Simulation summary

1. WF + Cl⁺ + 2e⁻ channel in the electron ionization of gas-phase WFCl: ωB97M-V//ωB97X-D3(BJ) (remark: not checked against measurements; includes a large, rough spin-orbit shift; a ground state's spin is unsure) thermodynamic threshold energy at 0 K 18.05 eV
2. one Cs atom on free-standing pristine monolayer 1T-HfSe2, at the transition state for passing through: r²SCAN+rVV10 absolute out-of-plane displacement from the sheet mid-plane 0.22 angstrom, Bader charge of Cs 0.64 e, nearest-neighbor Cs–Hf distance 2.85 angstrom, nearest-neighbor Cs–Se distance 2.99 angstrom, distortion energy of the sheet 4.97 eV